Computed values

With r2SCAN, we obtain for ordered Ba$_{0.5}$Sr$_{0.5}$Hf$_{0.5}$Ti$_{0.5}$O$_{3}$ (space group F$\bar{4}$3m) an energy of formation of -3.53 eV/atom. Calculations on PtCr$_{2}$O$_{4}$ (space group Imma) with PBE+U yield an energy of formation of -1.54 eV/atom. Calculations on Ge$_{2}$VBiS$_{5}$ (space group P3m1) with rVV10 yield an energy of formation of -0.51 eV/atom. With PBEsol, we obtain for ordered Cd$_{0.5}$Hg$_{0.5}$S (space group R3m) an energy of formation of -0.40 eV/atom. With rev-vdW-DF2, we obtain for Ge$_{3}$C$_{2}$ (space group Imm2) an energy of formation of 0.69 eV/atom. With PBE+U, we obtain for Li$_{14}$MnCoO$_{9}$ (space group P3) an energy of formation of -2.00 eV/atom. Calculations on PdAuSn8 (space group C222) with revTPSS (remark: doubtful: it includes the strain energy of another functional's geometry) yield an energy of formation of -0.25 eV/atom. With RPBE, we obtain for Ti2RuFeO6 (space group R3) an energy of formation of -1.90 eV/atom. With PBEsol, we obtain for RuO2 (space group P42/mnm) an energy of formation of -1.11 eV/atom. Experimentally, RuO2 (P42/mnm) has a formation enthalpy of -72.8 kcal/mol (298 K). With revPBE, we obtain for ordered ZnSe$_{0.5}$Te$_{0.5}$ (space group P3m1) (remark: doubtful: it includes the strain energy of another functional's geometry) an energy of formation of -0.56 eV/atom. Calculations on V$_{2}$IrNiSi$_{2}$ (space group R3m) with PBE (remark: doubtful: it includes the strain energy of another functional's geometry) yield an energy of formation of -0.18 eV/atom. Calculations on ordered Sn$_{0.5}$Si$_{0.5}$O$_{2}$ (space group I4$_{1}$md) with r2SCAN yield an energy of formation of -2.27 eV/atom.